{"compound": "gaseous RhF(OH)", "system": "name: fluoro(hydroxo)rhodium", "method": "ωB97X-D3(BJ)", "d(Rh–F) [Å]": 1.863, "d(Rh–O) [Å]": 1.860, "bond angle ∠(F–Rh–O) [°]": 178}
{"compound": "exchange reaction RhF₆(g) + AlH(CH₃)₂(g) → RhHF₅(g) + Al(CH₃)₂F(g)", "method": "ωB97X-D3(BJ)", "bond length r(Rh–F) (reactant 1, reacting bond) [Å]": 1.81, "Mayer bond order of the reacting Rh-F bond in the first reactant": 0.90, "Hirshfeld atomic charge on rhodium in reactant 1 [e]": 1.05, "second reactant's reacting Al–H bond length [Å]": 1.59, "Mayer bond order (MBO) of the reactive Al–H bond in the second reactant": 0.94, "Hirshfeld charge on Al in the second reactant [e]": 0.55}